Simulation summary

LuYCo4 (F-43m)
functional: r²SCAN
net magnetic moment μ: 0.69 Bohr magnetons per atom

Mo3ZnGa2B3 (No. 63)
functional: r²SCAN
net magnetic moment μ: 0.00 Bohr magnetons per atom

BaLa2GeF4 (No. 166)
functional: r²SCAN+rVV10
average volume per atom: 21.1 Å^3/atom

In2HSe3I (No. 8)
functional: r²SCAN+rVV10
average volume per atom: 26.7 Å^3/atom

Ca2PdPt2 (Immm)
functional: GGA-PBEsol
formation energy per atom: -0.80 eV/atom

chalcopyrite copper aluminum ditelluride
functional: r²SCAN
ε_inf: 8.59
min ω_opt(Γ): 61 1/cm
highest zone-centre vibrational frequency including the LO shift: 330 1/cm

ScZrP (No. 62)
functional: r²SCAN
photon-energy span of the hyperbolic band: 0.00 eV
chroma √(a*² + b*²): 5
CIELAB lightness: 73
a* value: 1
CIELAB b*: 5
smallest principal plasma frequency ħω_p: 2.02 eV

In3SeS2 (No. 8)
functional: r²SCAN+rVV10, averaged at 300 K
direction-averaged hole mass: 0.39 m₀

Rb2C6H (No. 166)
functional: r²SCAN+rVV10
net magnetic moment μ: 0.00 Bohr magnetons per atom

Ta2H (ditantalum hydride) (No. 8)
functional: rev-vdW-DF2
mass per unit volume: 15.63 g/cc
density of states at the Fermi level: 0.53 per eV per atom

LuZrCN (P4/mmm)
functional: r²SCAN
calculated band gap: 0.00 eV

ScNb2Al (No. 216)
functional: r²SCAN+rVV10
mass per unit volume: 5.84 g/cc
cohesion energy: 5.49 eV/atom
density of states at the Fermi level: 0.932 per eV per atom